First-principles data

## product complex for the gas-phase abstraction reaction Pt(CH3)2(CO)2 + O → Pt(CH2)(CH3)(CO)2 + OH, S = 1
ωB97M-V//ωB97X-D3(BJ) results
remark: not checked against measurements
enthalpy at 298 K relative to the separated reactants: -56.9 kJ/mol

## entrance-channel complex of the gas-phase Ru(CH2CHCHCH2)(CO)2 + H2O → RuH(CH2CHCHCH2)(OH)(CO)2 oxidative addition, singlet state
PBE0-D3(BJ)//ωB97X-D3(BJ) results
remark: not checked against measurements
enthalpy at 298 K relative to the separated reactants: -51.1 kJ/mol

## product complex of the gas-phase ligand exchange Ir(acac)(CO)2 + TiCl4 → IrCl(CO)2 + Ti(acac)Cl3, singlet; acac: acetylacetonate
PW6B95-D3(BJ)//ωB97X-D3(BJ) results
remark: not checked against measurements
enthalpy at 298 K relative to the separated reactants: -96.2 kJ/mol

## reactant complex of the gas-phase ligand exchange Sc(Me-amd)Cp2 + AlCl3 → Sc(Me-amd)CpCl + AlCpCl2, singlet; Me-amd: N,N'-dimethylacetamidinate
PW6B95-D3(BJ)//ωB97X-D3(BJ) results
remark: not checked against measurements
enthalpy at 298 K relative to the separated reactants: -185.2 kJ/mol

## reactant complex of the gas-phase oxygen transfer NbHCp2 + N2O → NbH(O)Cp2 + N2, S = 1
r2SCAN-D4//ωB97X-D3(BJ) results
remark: not checked against measurements
enthalpy at 298 K relative to the separated reactants: -36.2 kJ/mol

## entrance complex for the Al(CH3)2 + GeH3Cl abstraction channel of the gas-phase Al(CH3)2Cl + GeH3 reaction, spin multiplicity 2
PW6B95-D3(BJ)//ωB97X-D3(BJ) results
remark: not checked against measurements
enthalpy at 298 K relative to the separated reactants: -33.7 kJ/mol

## reactant complex of the gas-phase ligand exchange Ti(N(CH3)2)3Cp + AlCl3 → Ti(N(CH3)2)3Cl + AlCpCl2, singlet state
PBE0-D3(BJ)//ωB97X-D3(BJ) results
remark: not checked against measurements
enthalpy at 298 K relative to the separated reactants: -175.7 kJ/mol

## the reactant complex of the gas-phase oxidative addition Rh(acac) + Cl2 → Rh(acac)Cl2, triplet; acac: acetylacetonate
ωB97M-V//ωB97X-D3(BJ) results
remark: not checked against measurements; a ground state's spin is unsure
enthalpy at 298 K relative to the separated reactants: -58.0 kJ/mol